Calculated properties

r2SCAN with half a core hole run on amorphous InGaZnO4 (cooled at 3 K/ps), O atom (neighbours Ga at 1.88 Å (which has 4 O), In at 2.22 Å (6 O), In at 2.28 Å (5 O), In at 2.31 Å (6 O)), defect-free, quenched sample 2, 1 eV broadening, energy scale calibrated to ZnO's measured peak (remark: such values missed their lab check; a learned potential made the glass) finished: O K-edge onset energy (σ = 0.25 Mb) = 532.11 eV, O K-edge absorption centroid position in the 528–548 eV window = 538.59 eV, position of the 1st of 2 absorption peaks at the O K edge = 533.9 eV, energy of the 2nd of 2 peaks in the O K-edge XANES = 539.1 eV
r2SCAN with a full core hole run on a-In–Ga–Zn–O with cation ratio In:Ga:Zn = 1:3:2, O atom (neighbours Ga at 1.78 Å (which has 4 O), Zn at 1.87 Å (4 O), Zn at 1.96 Å (4 O)), defect-free, melt-quenched sample 3, broadened by 1 eV, energy scale aligned to the experimental peak of ZnO (remark: such values missed their lab check; a learned potential made the glass) finished: O K-edge onset energy (σ = 0.25 Mb) = 532.20 eV, O K-edge absorption centroid position in the 528–548 eV window = 538.72 eV, position of the 1st of 3 absorption peaks at the O K edge = 534.2 eV, energy of the 2nd of 3 peaks in the O K-edge XANES = 537.0 eV, O K-edge XANES peak position (peak 3 of 3) = 541.5 eV
LAK with a full core hole on r2SCAN geometries run on a-In–Ga–Zn–O with cation ratio In:Ga:Zn = 1:3:6, random O atom, defect-free (remark: such values missed their lab check; a learned potential made the glass) finished: mean O K-edge absorption onset over 32 sites (cross-section threshold 0.25 Mb, 1 eV broadening, calibrated to the measured ZnO peak) = 532.24 eV, photon energy at which the O K-edge absorption cross-section rises to 0.25 Mb (lowest of 32 sites, 1 eV broadening, calibrated on the experimental ZnO peak) = 531.38 eV, highest O K-edge XAS onset energy among 32 sites (at a cross section of 0.25 Mb, broadened by 1 eV, aligned to the experimental ZnO peak) = 533.22 eV, 1σ width of the distribution of O K-edge absorption onset energies over 32 sites = 0.44 eV, O K-edge absorption onset averaged over the 4 sites bonded to 2 Ga and 1 Zn (0.25 Mb threshold, 1 eV broadening, calibrated to the measured ZnO peak) = 532.49 eV, O K-edge absorption onset averaged over the 3 sites bonded to 1 Ga and 2 Zn (0.25 Mb threshold, 1 eV broadening, calibrated to the measured ZnO peak) = 532.24 eV
r2SCAN with half a core hole run on a-In–Ga–Zn–O with cation ratio In:Ga:Zn = 4:2:3, O atom (neighbours In at 2.07 Å (which has 5 O), In at 2.13 Å (5 O), In at 2.16 Å (6 O)), quenched sample #3, defects: none, rearranged to lower energy, broadening: 1 eV, energy calibration: measured ZnO peak (remark: such values missed their lab check; a learned potential made the glass) finished: O K-edge onset energy (σ = 0.25 Mb) = 530.95 eV, O K-edge absorption centroid position in the 528–548 eV window = 538.25 eV, position of the 1st of 3 absorption peaks at the O K edge = 533.0 eV, energy of the 2nd of 3 peaks in the O K-edge XANES = 540.6 eV, O K-edge XANES peak position (peak 3 of 3) = 546.1 eV
LAK with a full core hole on r2SCAN geometries run on amorphous In-Ga-O with In:Ga = 1:1, O atom (of a hydroxyl; neighbours In at 2.18 Å (which has 6 O), In at 2.19 Å (6 O); H at 0.981 Å; 0.98 Å from the defect) at interstitial H (charge +1; as a hydroxyl; nearest metals In at 2.7 Å, In at 2.7 Å, In at 2.7 Å, Ga at 3.0 Å and In at 3.3 Å), spectral broadening 1 eV, measured ZnO peak used as the energy calibration standard (remark: such values missed their lab check; a learned potential made the glass) finished: O K-edge onset energy (σ = 0.25 Mb) = 532.99 eV, O K-edge absorption centroid position in the 528–548 eV window = 539.33 eV, position of the 1st of 3 absorption peaks at the O K edge = 534.3 eV, energy of the 2nd of 3 peaks in the O K-edge XANES = 536.7 eV, O K-edge XANES peak position (peak 3 of 3) = 539.4 eV
r2SCAN with half a core hole run on amorphous In-Ga-Zn oxide (In:Ga:Zn = 10:1:1), O atom (neighbours Ga at 1.88 Å (which has 4 O), In at 2.14 Å (6 O), In at 2.22 Å (5 O), In at 2.24 Å (6 O)), defect-free, quenched sample 1, 1 eV broadening, energy scale calibrated to ZnO's measured peak (remark: such values missed their lab check; a learned potential made the glass) finished: O K-edge onset energy (σ = 0.25 Mb) = 532.22 eV, O K-edge absorption centroid position in the 528–548 eV window = 538.82 eV, position of the 1st of 2 absorption peaks at the O K edge = 534.3 eV, energy of the 2nd of 2 peaks in the O K-edge XANES = 538.2 eV
LAK with a full core hole on r2SCAN geometries run on Ga₂O₃ (amorphous), O atom (neighbours Ga at 1.84 Å (which has 4 O), Ga at 1.89 Å (4 O), Ga at 2.01 Å (6 O)), defect-free, melt-quenched sample 3, broadened by 1 eV, energy scale aligned to the experimental peak of ZnO (remark: such values missed their lab check; a learned potential made the glass) finished: O K-edge onset energy (σ = 0.25 Mb) = 532.71 eV, O K-edge absorption centroid position in the 528–548 eV window = 538.89 eV, position of the 1st of 4 absorption peaks at the O K edge = 534.8 eV, energy of the 2nd of 4 peaks in the O K-edge XANES = 536.8 eV, O K-edge XANES peak position (peak 3 of 4) = 538.6 eV, O K-edge XAS peak position (4th of 4 peaks) = 545.2 eV
LAK with a full core hole on r2SCAN geometries run on a-In–Ga–Zn–O with cation ratio In:Ga:Zn = 1:1:2, O atom (neighbours Ga at 1.83 Å (which has 4 O), Zn at 1.91 Å (4 O), Zn at 1.94 Å (4 O), Zn at 2.50 Å (5 O)), quenched sample #1, defects: none, rearranged to lower energy, broadening: 1 eV, energy calibration: measured ZnO peak (remark: such values missed their lab check; a learned potential made the glass) finished: O K-edge onset energy (σ = 0.25 Mb) = 532.44 eV, O K-edge absorption centroid position in the 528–548 eV window = 538.53 eV, position of the 1st of 3 absorption peaks at the O K edge = 534.5 eV, energy of the 2nd of 3 peaks in the O K-edge XANES = 536.7 eV, O K-edge XANES peak position (peak 3 of 3) = 544.1 eV
LAK with a full core hole on r2SCAN geometries run on a-In–Ga–Zn–O with cation ratio In:Ga:Zn = 5:1:6, O atom (neighbours Zn at 1.93 Å (which has 4 O), In at 2.08 Å (5 O), In at 2.19 Å (6 O)), defect-free, melt-quenched sample 3, broadened by 1 eV, energy scale aligned to the experimental peak of ZnO (remark: such values missed their lab check; a learned potential made the glass) finished: O K-edge onset energy (σ = 0.25 Mb) = 530.59 eV, O K-edge absorption centroid position in the 528–548 eV window = 538.35 eV, position of the 1st of 4 absorption peaks at the O K edge = 531.9 eV, energy of the 2nd of 4 peaks in the O K-edge XANES = 534.0 eV, O K-edge XANES peak position (peak 3 of 4) = 537.2 eV, O K-edge XAS peak position (4th of 4 peaks) = 547.0 eV
r2SCAN with a full core hole run on amorphous In-Zn-O with In:Zn = 1:1, O atom (of a hydroxyl; neighbours In at 2.15 Å (which has 6 O), In at 2.18 Å (6 O), In at 2.54 Å (6 O); H at 0.993 Å; 0.99 Å from the defect) at interstitial H (charge +1; as a hydroxyl; nearest metals In at 2.6 Å, Zn at 2.6 Å, In at 2.7 Å, In at 2.9 Å and In at 3.0 Å), spectral broadening 1 eV, measured ZnO peak used as the energy calibration standard (remark: such values missed their lab check; a learned potential made the glass; includes a lasting rearrangement of the glass) finished: O K-edge onset energy (σ = 0.25 Mb) = 533.16 eV, O K-edge absorption centroid position in the 528–548 eV window = 539.68 eV, position of the 1st of 3 absorption peaks at the O K edge = 534.5 eV, energy of the 2nd of 3 peaks in the O K-edge XANES = 537.3 eV, O K-edge XANES peak position (peak 3 of 3) = 539.7 eV
r2SCAN with a full core hole run on a-In–Ga–Zn–O with cation ratio In:Ga:Zn = 1:2:1, O atom (neighbours Ga at 1.82 Å (which has 5 O), In at 2.11 Å (6 O), In at 2.16 Å (5 O)), defect-free, melt-quenched sample 1, broadened by 1 eV, energy scale aligned to the experimental peak of ZnO (remark: such values missed their lab check; a learned potential made the glass) finished: O K-edge onset energy (σ = 0.25 Mb) = 531.88 eV, O K-edge absorption centroid position in the 528–548 eV window = 538.81 eV, position of the 1st of 3 absorption peaks at the O K edge = 533.2 eV, energy of the 2nd of 3 peaks in the O K-edge XANES = 535.8 eV, O K-edge XANES peak position (peak 3 of 3) = 545.8 eV
r2SCAN with a full core hole run on a-In–Ga–Zn–O with cation ratio In:Ga:Zn = 1:1:4, O atom (neighbours Ga at 1.83 Å (which has 4 O), Zn at 2.00 Å (4 O), Ga at 2.07 Å (5 O), Zn at 2.07 Å (5 O)), quenched sample #2, defects: none, rearranged to lower energy, broadening: 1 eV, energy calibration: measured ZnO peak (remark: such values missed their lab check; a learned potential made the glass) finished: O K-edge onset energy (σ = 0.25 Mb) = 532.71 eV, O K-edge absorption centroid position in the 528–548 eV window = 538.88 eV, position of the 1st of 2 absorption peaks at the O K edge = 534.8 eV, energy of the 2nd of 2 peaks in the O K-edge XANES = 540.9 eV
r2SCAN with a full core hole run on a-In–Ga–Zn–O with cation ratio In:Ga:Zn = 4:1:1, O atom (neighbours Zn at 2.05 Å (which has 4 O), In at 2.07 Å (6 O), In at 2.12 Å (6 O)), defect-free, melt-quenched sample 4, broadened by 1 eV, energy scale aligned to the experimental peak of ZnO (remark: such values missed their lab check; a learned potential made the glass) finished: O K-edge onset energy (σ = 0.25 Mb) = 531.44 eV, O K-edge absorption centroid position in the 528–548 eV window = 538.17 eV, position of the 1st of 3 absorption peaks at the O K edge = 533.2 eV, energy of the 2nd of 3 peaks in the O K-edge XANES = 538.0 eV, O K-edge XANES peak position (peak 3 of 3) = 541.9 eV
r2SCAN with a full core hole run on a-In–Ga–Zn–O with cation ratio In:Ga:Zn = 2:1:1, O atom (neighbours Zn at 1.96 Å (which has 4 O), In at 2.09 Å (6 O), In at 2.10 Å (6 O)), defect-free, melt-quenched sample 2, broadened by 1 eV, energy scale aligned to the experimental peak of ZnO (remark: such values missed their lab check; a learned potential made the glass) finished: O K-edge onset energy (σ = 0.25 Mb) = 531.42 eV, O K-edge absorption centroid position in the 528–548 eV window = 538.21 eV, position of the 1st of 2 absorption peaks at the O K edge = 533.5 eV, energy of the 2nd of 2 peaks in the O K-edge XANES = 537.5 eV
r2SCAN with half a core hole run on a-In–Ga–Zn–O with cation ratio In:Ga:Zn = 5:1:3, O atom (neighbours Zn at 1.91 Å (which has 4 O), Zn at 1.99 Å (5 O), In at 2.13 Å (5 O), Zn at 2.35 Å (5 O)), defect-free, melt-quenched sample 2, broadened by 1 eV, energy scale aligned to the experimental peak of ZnO (remark: such values missed their lab check; a learned potential made the glass) finished: O K-edge onset energy (σ = 0.25 Mb) = 531.35 eV, O K-edge absorption centroid position in the 528–548 eV window = 538.42 eV, energy position E_max of the only O K-edge XAS maximum = 534.3 eV
LAK with a full core hole on r2SCAN geometries run on amorphous In2O3, O atom (of a hydroxyl; neighbours In at 2.14 Å (which has 6 O), In at 2.17 Å (6 O), In at 2.20 Å (5 O); H at 1.044 Å; 1.04 Å from the defect) at interstitial H (charge +1; as a hydroxyl; nearest metals In at 2.5 Å, In at 2.6 Å, In at 2.7 Å, In at 2.7 Å and In at 2.7 Å), 1 eV broadening, energy scale calibrated to ZnO's measured peak (remark: such values missed their lab check; a learned potential made the glass) finished: O K-edge onset energy (σ = 0.25 Mb) = 533.07 eV, O K-edge absorption centroid position in the 528–548 eV window = 539.88 eV, position of the 1st of 2 absorption peaks at the O K edge = 534.5 eV, energy of the 2nd of 2 peaks in the O K-edge XANES = 540.8 eV